First-principles data

## Sr3Ti2SnO9 (P4/mmm)
SevenNet-l3i5 (machine-learned potential) results
lowest optical phonon at the zone centre (negative if imaginary): -178.7 cm⁻¹

## sodium metaniobate (R3m, no. 160)
PET-MAD-S 1.6 (machine-learned potential) results
lowest optical phonon at the zone centre (negative if imaginary): 94.30 cm⁻¹

## Sb3GaSe4Te2, freestanding sheet
PBE results
lowest optical phonon at the zone centre (negative if imaginary): 23.11 cm⁻¹

## LiCuAl2 (Fm-3m, no. 225)
LDA results
lowest optical phonon at the zone centre (negative if imaginary): 198.1 cm⁻¹

## spinel zinc thiochromite
PET-OMat-S (machine-learned potential) results
lowest optical phonon at the zone centre (negative if imaginary): 114.7 cm⁻¹

## WNi (P4/mmm, no. 123), biaxially strained by -0.8% in the (001) plane
CHGNet 0.3.0 (machine-learned potential) results
lowest optical phonon at the zone centre (negative if imaginary): 109.4 cm⁻¹

## layered hexagonal aluminium nitride, biaxially strained by +0.75% in the (10-10) plane
r2SCAN results
lowest optical phonon at the zone centre (negative if imaginary): 209.8 cm⁻¹
mean electronic relative permittivity: 4.322
long-wavelength refractive index (mean over directions): 2.079
experimental value: unstrained AlN (P63mc): electronic permittivity = 4.6, refractive index = 2.2

## antimony(III) iodide, freestanding sheet, under an in-plane biaxial strain of +0.8%
PBEsol results
lowest optical phonon at the zone centre (negative if imaginary): 26.39 cm⁻¹

## WMoSe4 (P-6m2)
CHGNet 0.3.0+D3(BJ) (machine-learned potential) results
lowest optical phonon at the zone centre (negative if imaginary): 16.94 cm⁻¹

## HfZrS2Se2 (P-3m1)
PET-OMAD-S+D3(BJ) (machine-learned potential) results
lowest optical phonon at the zone centre (negative if imaginary): 35.27 cm⁻¹

## CuSnO2, freestanding sheet, under an in-plane biaxial strain of +2.4%
PET-OMAD-S (machine-learned potential) results
lowest optical phonon at the zone centre (negative if imaginary): 151.0 cm⁻¹

## B3 aluminum monophosphide, biaxially strained by +2.4% in the (110) plane
rSCAN results
lowest optical phonon at the zone centre (negative if imaginary): 413.5 cm⁻¹

## LiHgSi12 (P6/mmm, no. 191)
GFN1-xTB (tight binding) results
lowest optical phonon at the zone centre (negative if imaginary): -162.3 cm⁻¹

## Hg3STe2 (P3m1, no. 156), uniaxial strain ∥ [0001]: +1.5%
Stillinger-Weber (force field) results
lowest optical phonon at the zone centre (negative if imaginary): 32.81 cm⁻¹

## RbLiBi2O4 (C2, no. 5)
SevenNet-0+D3(BJ) (machine-learned potential) results
lowest optical phonon at the zone centre (negative if imaginary): 33.58 cm⁻¹

## GaAlBi2 (Pmc21, no. 26)
MACE-MPA-0 (machine-learned potential) results
lowest optical phonon at the zone centre (negative if imaginary): 37.98 cm⁻¹

## zinc silicon nitride (P3m1, no. 156), 9 GPa
MACE-MPA-0 (machine-learned potential) results
lowest optical phonon at the zone centre (negative if imaginary): 158.5 cm⁻¹

## LaRu2Ge2 (I4/mmm, no. 139), biaxially strained by -2% in the (110) plane
MACE-MPA-0 (machine-learned potential) results
lowest optical phonon at the zone centre (negative if imaginary): 77.82 cm⁻¹

## gallium monotelluride, freestanding sheet
WC results
lowest optical phonon at the zone centre (negative if imaginary): 43.05 cm⁻¹

## RbNbSe3 (Amm2, no. 38)
PBEsol results
lowest optical phonon at the zone centre (negative if imaginary): 54.73 cm⁻¹

## MoSSe (P-6m2, no. 187), biaxially strained by +1% in the (0001) plane
PBE+D3(BJ) results
lowest optical phonon at the zone centre (negative if imaginary): 31.55 cm⁻¹

## Ga3AlAs2Bi2 (Cm, no. 8), lattice fixed to that of Ga3AlAs2Sb2
SevenNet-0 (machine-learned potential) results
lowest optical phonon at the zone centre (negative if imaginary): 38.14 cm⁻¹

## HfGe2SiO8 (C2, no. 5)
MACE-MPA-0 (machine-learned potential) results
lowest optical phonon at the zone centre (negative if imaginary): 50.08 cm⁻¹

## zinc-blende boron monophosphide, uniaxial strain ∥ [110]: -2%
CHGNet 0.3.0 (machine-learned potential) results
lowest optical phonon at the zone centre (negative if imaginary): 526.2 cm⁻¹

## Li2F (P-3m1, no. 164), lattice fixed to that of Ag2F
PBE+SOC results
lowest optical phonon at the zone centre (negative if imaginary): 113.0 cm⁻¹

## rutile hafnium(IV) oxide (P42/mnm, no. 136), uniaxial strain ∥ [110]: +2%
PBEsol results
lowest optical phonon at the zone centre (negative if imaginary): 95.99 cm⁻¹
mean electronic relative permittivity: 4.712
long-wavelength refractive index (mean over directions): 2.171
experimental value: unstrained HfO2 (phase not stated): electronic permittivity = 4 (from refractive index squared), refractive index = 1.95 (infrared)

## AlGaB2P4 (P-42m, no. 111)
MACE-MPA-0 (machine-learned potential) results
lowest optical phonon at the zone centre (negative if imaginary): 110.8 cm⁻¹

## alpha-scandium, biaxially strained by +0.75% in the (10-10) plane
MACE-MPA-0 (machine-learned potential) results
lowest optical phonon at the zone centre (negative if imaginary): 133.7 cm⁻¹

## wurtzite boron nitride, (0001)-plane biaxial strain: -2.25%, cell clamped out of plane
PET-OMat-S (machine-learned potential) results
lowest optical phonon at the zone centre (negative if imaginary): 460.8 cm⁻¹

## SrCdPCl (Pmm2, no. 25)
PET-OMat-S (machine-learned potential) results
lowest optical phonon at the zone centre (negative if imaginary): 60.95 cm⁻¹

## GaAlSb2 (R3m, no. 160), biaxially strained by +0.5% in the (0001) plane
PET-MAD-S 1.6 (machine-learned potential) results
lowest optical phonon at the zone centre (negative if imaginary): 45.34 cm⁻¹

## alpha-lithium aluminium oxide
r2SCAN+D3(BJ) results
remark: doubtful
lowest optical phonon at the zone centre (negative if imaginary): 379.0 cm⁻¹